| formula | symmetry | system | functional | remark | result |
|---|---|---|---|---|---|
| orthorhombic Co₂O₄PdSi | Fmm2 | (001) plane strained biaxially by +3% | r²SCAN+rVV10 | - | net magnetic moment μ 0.75 μB per atom |
| SnVMoS6 | P3m1 | - | WC | - | computed band gap 0.00 eV |
| Ba2TiGeO6 | P4/mmm | - | r2SCAN | - | threshold energy for strong absorption (10 per micrometer) 3.351 eV; R at 589 nm 17.57 %; real part of the complex refractive index at 589 nm 2.443; k at 589 nm 0.000; real part of the complex refractive index at 193 nm 2.054; k at 193 nm 0.523 |
| rhombohedral Cr₂O₆ScV | R3 | - | LAK | not the ground state; doubtful | electron effective mass 8.63 m₀ |
| tetragonal Ga₆MoNb | P4/mmm | - | HSE06 | - | net magnetic moment μ 0.12 μB per atom |
| CrPtPd6 | P4/mmm | - | r2SCAN | without LO-TO splitting | highest Γ-point phonon frequency 214 cm⁻¹ |
| BaSrAg2O8 | P1 | - | GW (G₀W₀@r²SCAN) | - | computed band gap 2.09 eV |
| triclinic BiCoGaInLa | P-1 | ordered, space group Pmmm | r2SCAN | - | N(E) within ~0.4 eV of EF 0.588 states/eV per atom |